WC predicts that Nb2Pt (I4/mcm) (under 9 GPa) has a density of states within about 0.2 eV of the Fermi level of 0.952 states/eV per atom.
PET-OMat-S (machine-learned potential) gives KInCl2 (R-3m) an energy of formation of -1.36 eV/atom.
r2SCAN predicts that VMnRu2 (P4/mmm) has a density of 9.555 g/cm³, a mean distance to the nearest neighbour of 2.591 Å, a lattice constant a of 4.196 Å, a lattice constant c of 3.040 Å and a mean distance from the V site to its 14 nearest neighbours of 2.763 Å.
r2SCAN gives Ba2Cd3AgGe4 (C222) (remark: doubtful) a density of states within about 0.2 eV of the Fermi level of 0.187 states/eV per atom.